Simulation summary

When the (100) face of MgHg2Te3 (space group I-4m2) (4.6 Å thin film) is calculated with GGA-PBEsol, the surface energy σ is 0.2 J m⁻².
We ran MACE-MPA-0+D3(BJ) (machine-learned potential) on the (010) face of Ta2O5 (space group Cmmm) (6.5 Å thin film) and found that its surface energy σ is 0.9 J m⁻².
We ran PET-OMAD-S (machine-learned potential) on the (010) surface of HfTiN2 (space group Pmmn) (8.7 Å film) and found that its surface energy σ is 1.4 J m⁻².
When the (11-20) face of ScYAlN3 (space group P3m1) (6.3 Å thin film) is calculated with MACE-MPA-0 (machine-learned potential), the surface energy σ is 1.6 J m⁻².
We ran LDA on the (100) face of WTi5C6 (space group C2/m) (6.4 Å thin film) and found that its surface energy σ is 2.1 J m⁻².
We ran r2SCAN+rVV10 on the (100) face of ZrGa3 (space group I4/mmm) (9.7 Å thin film) (remark: doubtful: it includes the strain energy of another functional's geometry) and found that its surface energy σ is 1.8 J m⁻².
We ran r²SCAN on the (100) face of Ti2PtPdSi2 (space group Pmn21) (5.7 Å thin film) and found that its surface energy σ is 2.4 J m⁻².
When the (11-20) surface of CaCN2 (space group R-3m) (3.7 Å film) is calculated with LDA (remark: doubtful: it includes the strain energy of another functional's geometry), the surface energy σ is 0.7 J m⁻².
When the (11-20) surface of BaMgC2O6 (space group R-3m) (7.6 Å film) is calculated with r²SCAN (remark: doubtful: it includes the strain energy of another functional's geometry), the surface energy σ is 0.9 J m⁻².
We ran PET-MAD-S 1.6 (machine-learned potential) on the (111) face of L12 Ni3Si (10.1 Å thin film) and found that its surface energy σ is 2.1 J m⁻².
We ran r²SCAN on the (11-20) face of Zr2CN (space group R-3m) (8.2 Å thin film) and found that its surface energy σ is 3.1 J m⁻².
When the (11-20) face of Zn2AsBr (space group R3m) (4.0 Å thin film) is calculated with r2SCAN+rVV10, the surface energy σ is 0.3 J m⁻².
We ran LDA on the (100) face of RbGaF4 (space group I-4m2) (11.1 Å thin film) and found that its surface energy σ is 0.1 J m⁻².
We ran GGA-PBE on the (101) surface of MoNi (space group P4/mmm) (8.6 Å film) (remark: doubtful: it includes the strain energy of another functional's geometry) and found that its surface energy σ is 2.2 J m⁻².
When the (010) face of Ga2AlP2As (space group Imm2) (5.9 Å thin film) is calculated with GGA-PBEsol, the surface energy σ is 0.9 J m⁻².
We ran LDA on the (11-20) surface of RuWN2 (space group P3m1) (7.1 Å film) and found that its surface energy σ is 1.8 J m⁻².
We ran GGA-PBE on the (010) face of ordered Ge0.5Si0.5O2 (space group Cmmm) (6.1 Å thin film) and found that its surface energy σ is 0.7 J m⁻².
As measured, TiO2 (rutile, P42/mnm) has a mean surface energy of 2.2 J/m² (calorimetry). We ran MACE-MPA-0 (machine-learned potential) on the (001) face of TiO2 (space group Pnma) (18.1 Å thin film) and found that its surface energy σ is 0.8 J m⁻².
When the (111) surface of TiGa3 (space group Pm-3m) (6.8 Å film) is calculated with PET-OMat-S (machine-learned potential), the surface energy σ is 0.7 J m⁻².
We ran PET-OMAD-S+D3(BJ) (machine-learned potential) on the (100) face of Li3PSe4 (space group I-42m) (11.9 Å thin film) and found that its surface energy σ is 0.6 J m⁻².
When the (100) face of Au4O3S3 (space group C2) (17.1 Å thin film) is calculated with LDA, the surface energy σ is 1.3 J m⁻².
We ran PET-OMat-S (machine-learned potential) on the (11-20) face of ordered Cd0.2Zn0.8Se (space group R3m) (4.1 Å thin film) and found that its surface energy σ is 0.2 J m⁻².
We ran r²SCAN on the (11-20) face of WTiC2 (space group R-3m) (4.6 Å thin film) (remark: doubtful: it includes the strain energy of another functional's geometry) and found that its surface energy σ is 3.3 J m⁻².
When the (010) face of TiSi (space group Cmmm) (12.4 Å thin film) is calculated with MACE-MPA-0 (machine-learned potential), the surface energy σ is 1.2 J m⁻².
We ran PET-MAD-S 1.6+D3(BJ) (machine-learned potential) on the (001) face of Na4ZnCdS4 (space group I222) (16.3 Å thin film) and found that its surface energy σ is 0.5 J m⁻².
When the (100) surface of TaAs2 (space group C2/m) (8.1 Å film) is calculated with PW91 (remark: doubtful: it includes the strain energy of another functional's geometry), the surface energy σ is 1.4 J m⁻².
When the (010) face of RhCoAs (space group Pnma) (5.7 Å thin film) is calculated with SevenNet-0 (machine-learned potential), the surface energy σ is 1.4 J m⁻².
We ran optB88-vdW on the (10-10) face of Hf2ZrC3 (space group P-3m1) (11.4 Å thin film) (remark: doubtful: it includes the strain energy of another functional's geometry) and found that its surface energy σ is 4.1 J m⁻².
We ran PET-OMat-S (machine-learned potential) on the (11-20) surface of Hg2Zn3S5 (space group R3m) (3.9 Å film) and found that its surface energy σ is 0.2 J m⁻².
When the (110) face of D03 Fe3Ni (6.0 Å thin film) is calculated with SevenNet-l3i5 (machine-learned potential), the surface energy σ is 2.2 J m⁻².
We ran PET-OMat-S (machine-learned potential) on the (001) face of FeGa3 (space group P42/mnm) (6.6 Å thin film) and found that its surface energy σ is 1.5 J m⁻².
We ran GGA-PBE on the (11-20) face of Sn2GeSeTe2 (space group P3m1) (8.7 Å thin film) and found that its surface energy σ is 0.2 J m⁻².